DFT results

With r2SCAN meta-GGA, we obtain for Ni$_{4}$PbTl$_{3}$O$_{14}$ (R$\bar{3}$m) a mass per unit volume of 9.02 g/cm³, a cohesive energy (E$_{coh}$) of 3.95 eV atom⁻¹ and a density of states at the Fermi level of 0.349 per eV per atom.

Calculations on Mo$_{5}$N$_{4}$ (Pnma) with r2SCAN meta-GGA yield a mass per unit volume of 9.22 g/cm³, a cohesive energy (E$_{coh}$) of 5.72 eV atom⁻¹ and a density of states at the Fermi level of 0.40 per eV per atom.

Measurements on TbMo2Fe10 (ThMn12 type, I4/mmm) find a density of 8.6411 g/cm³ (theoretical density from lattice constants). Calculations on TbMo2Fe10 (Immm) with DFT (PBEsol) yield a mass per unit volume of 9.22 g/cm³ and a density of states at the Fermi level of 1.00 per eV per atom.

Calculations on BaSr$_{5}$Zr$_{6}$B$_{12}$O$_{36}$ (C2) with r2SCAN meta-GGA yield a mass per unit volume of 4.06 g/cm³, a signed distance to the hull of all other phases (positive above) of 6 meV/atom and a cohesive energy (E$_{coh}$) of 6.84 eV atom⁻¹.

With r2SCAN+rVV10, we obtain for TiNi$_{3}$Te$_{5}$ (R$\bar{3}$m) a mass per unit volume of 7.18 g/cm³, a signed distance to the hull of all other phases (positive above) of -16 meV/atom, a cohesive energy (E$_{coh}$) of 4.02 eV atom⁻¹ and a density of states at the Fermi level of 0.38 per eV per atom.

Calculations on MoNbCo$_{2}$S$_{6}$ (P1) with r2SCAN+rVV10 yield a mass per unit volume of 5.08 g/cm³, a signed distance to the hull of all other phases (positive above) of 183 meV/atom, a cohesive energy (E$_{coh}$) of 4.84 eV atom⁻¹ and a density of states at the Fermi level of 0.09 per eV per atom.

Calculations on AgTa$_{3}$Si (Cm) with r2SCAN meta-GGA yield a mass per unit volume of 13.35 g/cm³, a signed distance to the hull of all other phases (positive above) of 114 meV/atom, a cohesive energy (E$_{coh}$) of 6.55 eV atom⁻¹ and a density of states at the Fermi level of 0.53 per eV per atom.

With r2SCAN+rVV10, we obtain for AgMg$_{3}$Sb$_{3}$ (Cm) a mass per unit volume of 5.16 g/cm³ and a signed distance to the hull of all other phases (positive above) of 26 meV/atom.

Calculations on MgB$_{2}$C$_{2}$ (Cmce) with r2SCAN+rVV10 yield a mass per unit volume of 2.45 g/cm³, a signed distance to the hull of all other phases (positive above) of -115 meV/atom and a cohesive energy (E$_{coh}$) of 6.19 eV atom⁻¹.

With r2SCAN meta-GGA, we obtain for Ba3Fe4Zn2As4P2 (I-4m2) a mass per unit volume of 5.87 g/cm³, a signed distance to the hull of all other phases (positive above) of 68 meV/atom, a cohesive energy (E$_{coh}$) of 3.77 eV atom⁻¹ and a density of states at the Fermi level of 0.49 per eV per atom.

Calculations on InCo$_{3}$ (P2$_{1}$/m) with r2SCAN meta-GGA yield a mass per unit volume of 8.42 g/cm³, a signed distance to the hull of all other phases (positive above) of 123 meV/atom, a cohesive energy (E$_{coh}$) of 4.03 eV atom⁻¹ and a density of states at the Fermi level of 0.74 per eV per atom.

With r2SCAN+rVV10, we obtain for InGa3S6 (P31) a mass per unit volume of 3.83 g/cm³, a signed distance to the hull of all other phases (positive above) of 19 meV/atom and a cohesive energy (E$_{coh}$) of 3.81 eV atom⁻¹.